With r²SCAN, we obtain for Y3CdN (Imma) a volume of 22.3 Å³ per atom.